Simulation summary

| crystal | case | functional | remark | result |
|---|---|---|---|---|
| hydroxylated α-Al2O3(1-102), with 4.1 terminal OH and 4.1 bridging OH per nm² | surface Al atom (bonded to 5 O, and to O of the adsorbate; 1.6 Å below the adsorbate-free surface's top heavy atom) beside intact adsorbed acetylacetone (enol), coverage 0.82 per nm² | HSE06 ΔSCF on r2SCAN+rVV10 geometries | its calibration, in a metal, may not carry over; at best metastable, as a reacted form is lower | core-level Al 2p3/2 binding energy (from the vacuum level of the adsorbate-free surface, calibrated to one measured line) 79.02 eV |
| clean AlN(10-10) surface | surface Al atom (bonded to 3 N, and to C of the adsorbate; 0.1 Å above the adsorbate-free surface's top heavy atom) beside reacted AlMe2(OiPr) (split into C4H10AlO (on Al and N) and CH3 (on Al)), θ = 0.59 nm⁻² | HSE06 ΔSCF on r2SCAN+rVV10 geometries | its lab check passed, but had no case like this; its calibration, in a metal, may not carry over; other products may be lower | core-level Al 2p3/2 binding energy (from the vacuum level of the adsorbate-free surface, calibrated to one measured line) 77.35 eV |
| bare Al(111) | surface Al atom (bonded to 6 Al, and to C and Co of the adsorbate; 0.3 Å above the adsorbate-free surface's top heavy atom) beside the adsorbed product of the step Co(C5H5)(CO)* → Co(C5H5)* + CO* (earlier: CoCp(CO)2 dissociates at its bond to CO), coverage 0.91 per nm² | r2SCAN ΔSCF on r2SCAN+rVV10 geometries | its lab check passed, but had no case like this; the product may have lower forms | core-level Al 2p3/2 binding energy (from the Fermi level, calibrated to one measured line) 72.75 eV; core-level Al 2p3/2 binding-energy shift (relative to the substrate's own line) 0.10 eV; initial-state part of the Al 2p3/2 shift (relative to the substrate's own line) 0.12 eV; final-state (screening) part of the Al 2p3/2 shift (relative to the substrate's own line) -0.02 eV |